Within GGA-PBEsol, a sheet of ZrSeS2 (remark: doubtful) is found to have an electron affinity of 4.85 eV.